Simulation summary

r2SCAN meta-GGA run on a-InGaZnO4 cooled at a rate of 3 × 10¹² K/s, Zn atom (neighbours O at 1.94, 1.99, 2.00 and 2.02 Å; nearest metal Zn at 3.04 Å; 2.17 Å from the defect) at an O vacancy (charge +2; the missing O was bonded to 2 Ga and 2 Zn; nearest metals Ga at 2.1 Å, Zn at 2.2 Å, Zn at 2.3 Å, Ga at 2.4 Å and In at 3.4 Å) (remark: not checked against measurements; a learned potential made the glass; without the cell's charged background, about 0.2 eV higher per unit of positive charge; with the core hole its sign may differ) finished: Zn 1s XPS binding energy shift (initial-state approximation) referenced to the mean of all Zn sites in the defect-free film = 0.29 eV, initial-state Zn 1s core-level shift (CLS) from the same atom's binding energy in the pristine structure = 0.70 eV
r2SCAN meta-GGA run on amorphous gallium-zinc oxide (1:2 Ga:Zn), Zn atom (bonded to 4 O; 3.86 Å from the defect) at an O vacancy holding one H (charge -1; as H on metal; the missing O was bonded to 2 Ga and 1 Zn; nearest metals Zn at 1.8 Å, Ga at 1.9 Å, Ga at 2.1 Å, Zn at 2.7 Å and Ga at 3.4 Å) (remark: not checked against measurements; a learned potential made the glass; metals trap two of the electrons, and in HSE06 such forms are almost never as stable as charge +1; without the cell's charged background, about 0.2 eV higher per unit of positive charge; with the core hole its sign may differ) finished: Zn 1s XPS binding energy shift (initial-state approximation) referenced to the mean of all Zn sites in the defect-free film = 0.04 eV, initial-state Zn 1s core-level shift (CLS) from the same atom's binding energy in the pristine structure = 0.01 eV
r2SCAN meta-GGA run on amorphous indium-zinc oxide (1:3 In:Zn), Zn atom (bonded to 4 O; to 5 O without the defect; 3.90 Å from the defect) at interstitial H (charge -1; as a hydroxyl; nearest metals In at 2.4 Å, In at 2.5 Å, Zn at 2.6 Å, Zn at 2.8 Å and In at 3.0 Å) (remark: not checked against measurements; a learned potential made the glass; it may ionize in a larger cell; metals trap two of the electrons, and in HSE06 such forms are almost never as stable as charge +1; without the cell's charged background, about 0.2 eV higher per unit of positive charge; with the core hole its sign may differ) finished: Zn 1s XPS binding energy shift (initial-state approximation) referenced to the mean of all Zn sites in the defect-free film = -0.18 eV, initial-state Zn 1s core-level shift (CLS) from the same atom's binding energy in the pristine structure = 0.04 eV
r2SCAN meta-GGA run on amorphous gallium-zinc oxide (1:1 Ga:Zn), Zn atom (bonded to 4 O; 3.61 Å from the defect) at an O vacancy (charge 0; the missing O was bonded to 1 Ga and 3 Zn; nearest metals Zn at 1.6 Å, Ga at 1.6 Å, Zn at 1.8 Å, Ga at 3.0 Å and Zn at 3.0 Å) (remark: not checked against measurements; a learned potential made the glass; with the core hole its sign may differ) finished: Zn 1s XPS binding energy shift (initial-state approximation) referenced to the mean of all Zn sites in the defect-free film = -0.31 eV, initial-state Zn 1s core-level shift (CLS) from the same atom's binding energy in the pristine structure = 0.05 eV
r2SCAN meta-GGA run on amorphous In-Zn oxide (In:Zn = 1:2), Zn atom (neighbours O at 1.97, 1.98 and 1.99 Å; H at 1.63 Å; nearest metal Zn at 2.85 Å; 1.63 Å from the defect) at an O vacancy holding one H (charge -1; as H on metal; the missing O was bonded to 5 Zn; nearest metals Zn at 1.8 Å, Zn at 1.9 Å, Zn at 2.1 Å, Zn at 2.2 Å and Zn at 2.3 Å) (remark: not checked against measurements; a learned potential made the glass; it may ionize in a larger cell; metals trap two of the electrons, and in HSE06 such forms are almost never as stable as charge +1; without the cell's charged background, about 0.2 eV higher per unit of positive charge; with the core hole its sign may differ) finished: Zn 1s XPS binding energy shift (initial-state approximation) referenced to the mean of all Zn sites in the defect-free film = 0.55 eV, initial-state Zn 1s core-level shift (CLS) from the same atom's binding energy in the pristine structure = 0.21 eV
r2SCAN meta-GGA run on amorphous phase of In-Ga-Zn-O with 1:1:4 cation stoichiometry, Zn atom (bonded to 4 O; 2.95 Å from the defect) at interstitial H (charge -1; as H on metal; nearest metals Zn at 1.6 Å, Zn at 1.8 Å, Zn at 2.7 Å, Zn at 3.0 Å and Ga at 3.1 Å) (remark: not checked against measurements; a learned potential made the glass; usually not the lowest form at this charge; without the cell's charged background, about 0.2 eV higher per unit of positive charge; with the core hole its sign may differ) finished: Zn 1s XPS binding energy shift (initial-state approximation) referenced to the mean of all Zn sites in the defect-free film = 0.00 eV, initial-state Zn 1s core-level shift (CLS) from the same atom's binding energy in the pristine structure = 0.04 eV